DFT results

When Mo-site-doped 2H-MoS2 (P63/mmc) with an atomic ratio Nb/(Mo + Nb) of 3.12% (5.8×10²⁰ cm⁻³) (bulk layered material, neutral dopants in a periodic supercell, r2SCAN+rVV10 lattice constants of the pristine host) is calculated with r2SCAN on r2SCAN+rVV10 geometries (remark: the same calculation in HSE06 missed its lab check), the change from spin-orbit coupling in the optical effective mass (undoped host with as many holes in rigid bands) is 0.0 %.
When cubic BN (F-43m) with O on 6.25% of the N sites (5.3×10²¹ cm⁻³) (periodic array of neutral dopants, at the undoped r2SCAN lattice) is calculated with r2SCAN meta-GGA (remark: the same calculation in HSE06 missed its lab check), the change from spin-orbit coupling in the optical effective mass (undoped host with as many electrons in rigid bands) is 0.0 %.
We ran r2SCAN meta-GGA on α-Ga2O3 (R-3c) containing 1.3×10²¹ cm⁻³ substitutional F on O sites (2.08% site fraction) (regularly spaced neutral dopants, constrained to the pristine r2SCAN cell) (remark: the same calculation in HSE06 missed its lab check) and found that its change from spin-orbit coupling in the optical effective mass (undoped host with as many electrons in rigid bands) is 0.0 %.
We ran r2SCAN meta-GGA on the F-43m BP host with silicon incorporated at 1.56% of the phosphorus lattice positions (6.7×10²⁰ cm⁻³) (regularly spaced neutral dopants, constrained to the pristine r2SCAN cell) (remark: the same calculation in HSE06 missed its lab check) and found that its change from spin-orbit coupling in the optical effective mass (undoped host with as many holes in rigid bands) is 2 %.
When As-substituted γ-InSe (R3m, 3.12% As on the Se site, 5.3×10²⁰ cm⁻³) (bulk layered crystal, periodic array of neutral dopants, site beside 3 In (in its layer's lower half, along z), at the undoped r2SCAN+rVV10 lattice, site symmetry 3m) is calculated with r2SCAN on r2SCAN+rVV10 geometries (remark: the same calculation in HSE06 missed its lab check; another form is close in energy, and other methods may prefer it), the change from spin-orbit coupling in the optical effective mass (undoped host with as many holes in rigid bands) is 1 %.
When wurtzite-phase CdSe (P6_3mc) with an Al concentration of 2.4×10²⁰ cm⁻³ (1.39% of the Cd sites) (neutral dopants in a periodic supercell, undoped r2SCAN+rVV10 lattice parameters) is calculated with r2SCAN meta-GGA (remark: the same calculation in HSE06 missed its lab check), the change from spin-orbit coupling in the optical effective mass (undoped host with as many electrons in rigid bands) is 0.0 %.
We ran r2SCAN meta-GGA on the F-43m GaP host with carbon incorporated at 3.12% of the phosphorus lattice positions (7.7×10²⁰ cm⁻³) (regularly spaced neutral dopants, constrained to the pristine r2SCAN cell) (remark: the same calculation in HSE06 missed its lab check) and found that its change from spin-orbit coupling in the optical effective mass (undoped host with as many holes in rigid bands) is 5 %.
We ran r2SCAN meta-GGA on chlorine-doped cubic ZnS (space group F-43m), 1.56% S-site substitution, 4.0×10²⁰ cm⁻³ (regularly spaced neutral dopants, constrained to the pristine r2SCAN cell) (remark: the same calculation in HSE06 missed its lab check) and found that its change from spin-orbit coupling in the optical effective mass (undoped host with as many electrons in rigid bands) is 0.0 %.
We ran r2SCAN meta-GGA on S_N-doped cubic BN (F-43m) at 6.25% N-site occupancy (5.3×10^21 cm^-3) (regularly spaced neutral dopants, constrained to the pristine r2SCAN cell) (remark: the same calculation in HSE06 missed its lab check) and found that its change from spin-orbit coupling in the optical effective mass (undoped host with as many electrons in rigid bands) is 0.0 %.
We ran r2SCAN meta-GGA on ZnO (P63mc) with Ge on 2.08% of the Zn sites (8.8×10²⁰ cm⁻³) (periodic array of neutral dopants, at the undoped r2SCAN lattice, site symmetry 3m) (remark: the same calculation in HSE06 missed its lab check) and found that its change from spin-orbit coupling in the optical effective mass (undoped host with as many electrons in rigid bands) is 0.0 %.
We ran r2SCAN meta-GGA on wurtzite CdS (P6₃mc) with an Ga-for-Cd substitution of 6.25%, 1.2×10²¹ per cm³ (neutral dopants in a periodic supercell, undoped r2SCAN+rVV10 lattice parameters) (remark: the same calculation in HSE06 missed its lab check) and found that its change from spin-orbit coupling in the optical effective mass (undoped host with as many electrons in rigid bands) is 0.0 %.
We ran r2SCAN on r2SCAN+rVV10 geometries on Se-site-doped 2H-MoSe2 (P63/mmc) with an atomic ratio Cl/(Se + Cl) of 1% (3.2×10²⁰ cm⁻³) (bulk, neutral dopants in a periodic supercell, pristine r2SCAN+rVV10 lattice constants, 3m site symmetry) (remark: the same calculation in HSE06 missed its lab check; another form is close in energy, and other methods may prefer it) and found that its change from spin-orbit coupling in the optical effective mass (undoped host with as many electrons in rigid bands) is 0.0 %.
When α-Ga2O3 (R-3c) with 1.56 % of the Ga atoms substituted by Zr, i.e. 6.5×10²⁰ Zr per cm³ (regularly spaced neutral dopants, constrained to the pristine r2SCAN cell) is calculated with r2SCAN meta-GGA (remark: the same calculation in HSE06 missed its lab check), the change from spin-orbit coupling in the optical effective mass (undoped host with as many electrons in rigid bands) is 0.0 %.
When the F-43m SiGe host with zinc incorporated at 3.12% of the silicon lattice positions (7.3×10²⁰ cm⁻³) (ordered-alloy model, periodic arrangement of neutral dopant atoms, cell size and shape as in the undoped r2SCAN bulk) is calculated with r2SCAN meta-GGA (remark: the same calculation in HSE06 missed its lab check), the change from spin-orbit coupling in the optical effective mass (undoped host with as many holes in rigid bands) is 5 %.
When ZnTe (F-43m) with Na on 6.25% of the Zn sites (1.1×10²¹ cm⁻³) (periodic array of neutral dopants, at the undoped r2SCAN+rVV10 lattice) is calculated with r2SCAN meta-GGA (remark: the same calculation in HSE06 missed its lab check), the change from spin-orbit coupling in the optical effective mass (undoped host with as many holes in rigid bands) is 21 %.
When the F-43m CdTe host with bromine incorporated at 3.12% of the tellurium lattice positions (4.5×10²⁰ cm⁻³) (neutral dopants in a periodic supercell, undoped r2SCAN+rVV10 lattice parameters) is calculated with r2SCAN meta-GGA (remark: the same calculation in HSE06 missed its lab check), the change from spin-orbit coupling in the optical effective mass (undoped host with as many electrons in rigid bands) is 0.0 %.